amorphous oxide of In and Zn in the atomic ratio 1:5, Zn atom (bonded to 3 O; to 4 O without the defect; 2.21 Å from the defect) at an O vacancy (charge 0; the missing O was bonded to 1 In and 3 Zn; nearest metals Zn at 1.7 Å, In at 1.8 Å, Zn at 2.1 Å, Zn at 2.2 Å and Zn at 3.2 Å); HSE06 on r²SCAN geometries (remark: such values missed their lab check; a learned potential made the glass; includes a lasting rearrangement of the glass); zinc-67 quadrupolar coupling C_Q: 34.7 MHz
reaction RhF6(g) + SiH3N(CH3)2(g) → Rh(N(CH3)2)F5(g) + SiH3F(g) (ligand exchange); transition-state theory with Eckart tunneling on ωB97M-V//ωB97X-D3(BJ) (remark: not checked against measurements; in ωB97M-V at 300 °C it's limited by collisions, so only an upper bound; needs a change of spin, so may be far slower; overstated, as the saddle lies below the reactants; a path in another spin may be far faster); lg(k/cm³ molecule⁻¹ s⁻¹) for reaction on the quartet spin surface at 100 °C and p → ∞: -9.5; lg(k/cm³ molecule⁻¹ s⁻¹) for reaction on the quartet spin surface at 200 °C and p → ∞: -9.5; lg(k/cm³ molecule⁻¹ s⁻¹) for reaction on the quartet spin surface at 300 °C and p → ∞: -9.4; lg(k/cm³ molecule⁻¹ s⁻¹) for reaction on the quartet spin surface at 400 °C and p → ∞: -9.4
polar orthorhombic (Pca21) Hf0.75Zr0.25O2 with Ga on 12.5% of the cation sites and compensating vacancies on 3.12% of the O sites, fully relaxed at zero stress, one Hf21Zr7Ga4O62 special quasirandom structure, uniform switching path that exchanges the polar and spacer layers; LDA (remark: the same calculation in r2SCAN+rVV10 missed its lab check; real films switch at far lower fields); intrinsic switching field from the maximum slope of the energy path, forward: 9.5 MV/cm; backward intrinsic coercive field (maximum-slope estimate from the switching path): 6.0 MV/cm
amorphous oxide of In and Ga in the atomic ratio 2:1, O atom (bonded to 3 In and 1 Ga; 2.38 Å from the defect) at interstitial H (charge -1; as H on metal; nearest metals In at 1.9 Å, In at 2.0 Å, In at 2.3 Å, Ga at 3.2 Å and In at 3.3 Å); LAK on r²SCAN geometries (remark: such values missed their lab check; a learned potential made the glass; usually not the lowest form at this charge); C_Q (e²qQ/h) of ¹⁷O: 2.56 MHz
amorphous SiO2 surface with 4.1 OH groups per nm², band of the antisymmetric Si-C stretch of CH3 bonded to Si (mixed with the skeletal bend at Si bonded to two C and two O; rock of CH3 bonded to Si; one mode per cell) at the reacting site after the step O-H* + SiMe3(OEt) → O-SiMe2(OEt)* + CH4, cell area 1.5 nm²; PBEsol (remark: one small patch, and a learned potential made the glass; the product may have lower forms); average length of the stretching bonds: 1.851 Å
GaP (F-43m) at a substitutional Si doping level of 3.9×10²⁰ cm⁻³ (Ga-site dopant fraction x = 1.56%), periodic dopants in the neutral charge state, lattice vectors of the r2SCAN-relaxed undoped host, spin-orbit effects omitted; TASK on r²SCAN geometries (remark: the same calculation in HSE06 missed its lab check); calculated host band gap change from the same number of free electrons alone (jellium countercharge, no dopant atoms): -0.013 eV
SiO2 (nitrided) on SiC (4H polytype, polar planes), Si atom (bonded to 3 O at 1.64 to 1.65 Å and 1 Si at 2.48 Å; 1.4 Å from the defect's centre; 5.4 Å into the amorphous SiO2 from the interface at the C face (000-1) of 4H-SiC) at an O vacancy (charge 0; 4.3 Å into the amorphous SiO2 from the interface at the C face (000-1) of 4H-SiC) in a stack; r²SCAN ΔSCF on HSE06 geometries (remark: atoms' shifts narrowly missed their lab check; one small model of the interface; the frozen core made Si's shifts 12% too large in test molecules; includes this model's interface dipole); Si 2p BE shift (reference: mean peak position inside defect-free 4H-SiC): 2.08 eV
SiH2I adsorbate on the Si-terminated (011) surface of IrSi (axis setting b < a < c) precovered with 5.1 F atoms per nm², surface cell area 1.57 nm²; rev-vdW-DF2 (remark: this method missed its lab check on clean surfaces; a bond is so stretched that an adsorbate may be little more than its pieces; an adsorbed state may be short-lived); formation energy w.r.t. SiH4(g) + HI(g) + H2(g): -2.86 eV